Computed values

an O vacancy with 2 N in place of 2 O beside it near the interface of amorphous SiO2 on amorphous InGaZnO4 (model 2), 3.2 Å into the amorphous InGaZnO4 from interface 1 by HSE06 (remark: one site in one model; one charge is only metastable; involves a charge at which two N have bonded as N2 or its anion; the defect moves or rebonds away from this site; a nearby site is lower; a lower state of another sort isn't counted; includes a wider rearrangement of the stack; an unsure charge correction; this method missed its lab check) => trap energy E_T − E_V for the +6/+5 transition, with respect to the a-InGaZnO4 valence band 4.05 eV